First-principles data

compound; space group; case; theory; calculated Eg [eV]
orthorhombic BiY2La2Sb; Imma; -; HSE06 hybrid DFT; 0.00
MnFe4; I4/mmm; -; OFR2; 0.00
tetragonal Zn4Cu4Hf; I4/mmm; (100)-oriented surface, 16.8 Å thick film; HSE06 hybrid DFT; 0.00
Sn2Ge2SeSTe2; Pm; -; r2SCAN+rVV10; 0.61